DFT results

intermediate of the gas-phase protolysis Ti(CH3)2Cp2 + HI → Ti(CH3)2CpI + CpH, singlet, whose only reacting bonds are the old Ti-C and the new H-C; ωB97X-D3(BJ); Ti-C distance (bond that the reaction breaks): 2.45 Å; Ti-C Mayer bond order (bond that the reaction breaks): 1.26; H-I distance (bond that the reaction breaks): 2.30 Å; H-I Mayer bond order (bond that the reaction breaks): 0.35; Ti-I distance (bond that the reaction forms): 4.25 Å; Ti-I Mayer bond order (bond that the reaction forms): 0.10